{"formula": "Cu2BiSbS4", "sg": "P21/m", "case": "+2.4% uniaxial strain along [010], other dimensions held", "xc": "PET-OMat-S+D3(BJ) (machine-learned potential)", "ΔE vs. the undeformed cell [meV atom⁻¹]": 3.667, "tension-positive uniaxial stress [GPa]": 2.293}
{"formula": "LaZnSn", "sg": "Ima2", "case": "-0.8% uniaxial strain along [010]", "xc": "PET-MAD-S 1.6 (machine-learned potential)", "remark": "doubtful: it relaxed to a cell whose proportions differ from the given one's by over 8%", "ΔE vs. the undeformed cell [meV atom⁻¹]": 0.426, "tension-positive uniaxial stress [GPa]": -0.644}
{"formula": "Zr2NCl", "sg": "P-6m2", "case": "+1.2% biaxial strain in the (0001) plane", "xc": "PET-OMat-S (machine-learned potential)", "ΔE vs. the undeformed cell [meV atom⁻¹]": 3.730, "mean in-plane normal stress in the tension-positive convention [GPa]": 3.182}
{"formula": "Co2PAs2Cl", "sg": "P21", "case": "applied [001]–[010] shear of +1.2%", "xc": "PBEsol", "ΔE vs. the undeformed cell [meV atom⁻¹]": 0.444, "shearing stress [GPa]": 0.810}
{"formula": "SnGeSe2", "sg": "R-3m", "case": "+5.4% shear strain between [11-20] and [1-100]", "xc": "PET-OMat-S (machine-learned potential)", "ΔE vs. the undeformed cell [meV atom⁻¹]": 6.816, "shearing stress [GPa]": 1.621}
{"formula": "trirutile MgSb2O6", "case": "(001) in-plane biaxial strain of +3%", "xc": "PBE", "ΔE vs. the undeformed cell [meV atom⁻¹]": 17.07, "mean in-plane normal stress in the tension-positive convention [GPa]": 7.694}
{"formula": "Mg2SSe", "sg": "P-4m2", "case": "+2% biaxial strain in the (001) plane", "xc": "MACE-MPA-0+D3(BJ) (machine-learned potential)", "ΔE vs. the undeformed cell [meV atom⁻¹]": 2.706, "mean in-plane normal stress in the tension-positive convention [GPa]": 0.862}
{"formula": "Ta2O5", "sg": "Pmm2", "case": "+0.8% uniaxial strain along [010]", "xc": "PET-OMat-S+D3(BJ) (machine-learned potential)", "ΔE vs. the undeformed cell [meV atom⁻¹]": 0.509, "tension-positive uniaxial stress [GPa]": 1.608}
{"formula": "Cd2SeTe", "sg": "R3m", "case": "+1% biaxial strain in the (0001) plane", "xc": "Stillinger-Weber (force field)", "ΔE vs. the undeformed cell [meV atom⁻¹]": 1.789, "mean in-plane normal stress in the tension-positive convention [GPa]": 0.923}
{"formula": "Ba2NbSnO6", "sg": "P4/mmm", "case": "-2.25% biaxial strain in the (001) plane, other dimensions held", "xc": "PET-MAD-S 1.6 (machine-learned potential)", "ΔE vs. the undeformed cell [meV atom⁻¹]": 17.93, "mean in-plane normal stress in the tension-positive convention [GPa]": -9.745}
{"formula": "dolomite-type BaB2TiO6", "sg": "R-3", "case": "uniaxially strained by +1% along [0001]", "xc": "SevenNet-0 (machine-learned potential)", "ΔE vs. the undeformed cell [meV atom⁻¹]": 0.244, "tension-positive uniaxial stress [GPa]": 0.617}
{"formula": "TiNbAlC", "sg": "P-3m1", "case": "(0001) in-plane biaxial strain of +1.5%", "xc": "PET-MAD-S 1.6 (machine-learned potential)", "ΔE vs. the undeformed cell [meV atom⁻¹]": 5.883, "mean in-plane normal stress in the tension-positive convention [GPa]": 4.419}
{"formula": "wurtzite InSb", "case": "uniaxially strained by +1.5% along [1-100]", "xc": "PET-OMAD-S (machine-learned potential)", "ΔE vs. the undeformed cell [meV atom⁻¹]": 1.269, "tension-positive uniaxial stress [GPa]": 0.773}
{"formula": "hcp Ag", "sg": "P63/mmc", "case": "(0001) in-plane biaxial strain of -1.2%", "xc": "PBE+D3(BJ)", "remark": "doubtful", "ΔE vs. the undeformed cell [meV atom⁻¹]": 3.226}
{"formula": "In5AlN6", "sg": "P-4m2", "case": "(001) in-plane biaxial strain of +0.75%", "xc": "r2SCAN", "ΔE vs. the undeformed cell [meV atom⁻¹]": 0.718, "mean in-plane normal stress in the tension-positive convention [GPa]": 1.139}
{"formula": "NbMoSe3S", "sg": "P3m1", "case": "+3% biaxial (0001) strain at constant perpendicular cell length", "xc": "PBEsol", "remark": "doubtful: it includes the strain energy of another functional's geometry", "ΔE vs. the undeformed cell [meV atom⁻¹]": 25.12}
{"formula": "SnGe2Si2", "sg": "Cm", "case": "+0.5% biaxial strain in the (001) plane", "xc": "GFN1-xTB (tight binding)", "ΔE vs. the undeformed cell [meV atom⁻¹]": 0.437, "mean in-plane normal stress in the tension-positive convention [GPa]": 0.565}
{"formula": "hexagonal CdSe", "case": "uniaxially strained by +3% along [0001]", "xc": "PBEsol", "ΔE vs. the undeformed cell [meV atom⁻¹]": 4.597, "tension-positive uniaxial stress [GPa]": 1.874}
{"formula": "ZrTiSi4", "sg": "F222", "case": "+1.6% biaxial strain in the (001) plane", "xc": "LDA", "remark": "doubtful", "ΔE vs. the undeformed cell [meV atom⁻¹]": 7.704}
{"formula": "ScMg2Se3F", "sg": "P-6m2", "case": "-3% biaxial strain in the (0001) plane", "xc": "CHGNet 0.3.0 (machine-learned potential)", "ΔE vs. the undeformed cell [meV atom⁻¹]": 13.72, "mean in-plane normal stress in the tension-positive convention [GPa]": -3.951}
{"formula": "Ga3PAs2", "sg": "P3m1", "case": "+1.12% shear strain between [1-100] and [0001]", "xc": "GFN1-xTB (tight binding)", "ΔE vs. the undeformed cell [meV atom⁻¹]": 0.255, "shearing stress [GPa]": 0.317}
{"formula": "CsRbOs4O12", "sg": "I-4m2", "case": "(001) in-plane biaxial strain of -1%", "xc": "MACE-MPA-0 (machine-learned potential)", "remark": "doubtful", "ΔE vs. the undeformed cell [meV atom⁻¹]": 1.716, "mean in-plane normal stress in the tension-positive convention [GPa]": -1.851}
{"formula": "ordered W0.25Mo0.75S2", "sg": "P-6m2", "case": "uniaxially strained by -1.5% along [11-20]", "xc": "PET-OMat-S+D3(BJ) (machine-learned potential)", "ΔE vs. the undeformed cell [meV atom⁻¹]": 2.781, "tension-positive uniaxial stress [GPa]": -3.367}
{"formula": "Ga2AlPAs2", "sg": "P3m1", "case": "uniaxially strained by +2.4% along [0001]", "xc": "PBE", "ΔE vs. the undeformed cell [meV atom⁻¹]": 5.176, "tension-positive uniaxial stress [GPa]": 3.030}